Calculated properties

HSE06 on r2SCAN geometries gives a Zn atom (with a share of the trapped electrons; neighbours O at 1.92 and 2.05 Å; nearest metal Zn at 2.41 Å; 1.84 Å from the defect) at an O vacancy holding one H (charge -1; as H on metal; the missing O was bonded to 4 Zn; nearest metals Zn at 1.6 Å, Zn at 1.8 Å, Zn at 1.8 Å, Zn at 2.5 Å and Zn at 3.4 Å) in amorphous ternary oxide containing gallium and zinc in a mole ratio of 1 to 5 (remark: such values missed their lab check; a learned potential made the glass; metals trap two of the electrons, and in HSE06 such forms are almost never as stable as charge +1) a C_Q(⁶⁷Zn) of 40.7 MHz and a η<sub>Q</sub> of 0.62.